Computed values

Calculations on Cu₅Pt₄Co₃ in P3m1 (under uniaxial strain of +1.5% in the [112̄0] direction) with GGA-PBEsol yield a volume of 13 Å³/atom. Calculations on ZnIrCa₂C in P4/mmm (at 10 GPa) with PET-OMat-S (machine-learned potential) yield a volume of 18 Å³/atom. Calculations on scandium oxychloride (ScOCl) in C2/m with PET-MAD-S 1.6+D3(BJ) (machine-learned potential) yield a volume of 18 Å³/atom. Calculations on Cs2NiIClBr2 in Pm with PET-OMat-S (machine-learned potential) yield a volume of 44 Å³/atom.